Calculated properties

PBEsol+D3 predicts that P(Al)⁰ (site 5 of 6) in Al3N2P (Cm, monoclinic) (36-atom cell) has a calculated gap between the highest occupied and lowest unoccupied levels of 0.000 eV.
hybrid DFT (HSE06) predicts that Ir(Sr) in distrontium stannate (P42/ncm, tetragonal) (1 in 8) has a calculated gap between the highest occupied and lowest unoccupied levels of 1.855 eV, a total spin moment m_s of the cell of 1 Bohr magnetons and a largest atomic spin magnetic moment of 0.485 Bohr magnetons.